DFT results

When La5Lu3Hf8O28 in C2, monoclinic is calculated with r2SCANh, the theoretical bandgap is 5.4 eV.
We ran r2SCANh on pyrite-type ZnSe2 and found that its theoretical bandgap is 1.7 eV.
We ran an optimally tuned hybrid on Ca2BeSi2O7 in P-421m, tetragonal and found that its theoretical bandgap is 8.7 eV.
When AlPO4 in C2, monoclinic is calculated with PBE, the theoretical bandgap is 5.5 eV. Experimentally, AlPO4 (phase not stated) has an optical gap of 8.1 eV.
We ran r2SCAN+U on LiFeSiO4 in Pc, monoclinic and found that its theoretical bandgap is 3.3 eV.
We ran r2SCAN on Mo5FeB2 in I4/mcm, tetragonal and found that its theoretical bandgap is 0.0 eV.
When (H3O)I in R3m, rhombohedral is calculated with HSE06, the theoretical bandgap is 4.9 eV.
When Sr3Ag2Zn4Ga6 in I4/mmm, tetragonal is calculated with PBEsol, the theoretical bandgap is 0.0 eV.
When Ca2TeSe in R-3m, rhombohedral is calculated with HSE06, the theoretical bandgap is 2.4 eV.
We ran DD-RSH-CAM with spin-orbit coupling on LiGaSnSe4 in I-4, tetragonal and found that its theoretical bandgap is 3.0 eV.
We ran HSE06 on LiCaAgC4 in P1, triclinic and found that its theoretical bandgap is 4.0 eV.
When Tl3TiTe5 in P63/mcm is calculated with r2SCAN+rVV10, the theoretical bandgap is 0.0 eV.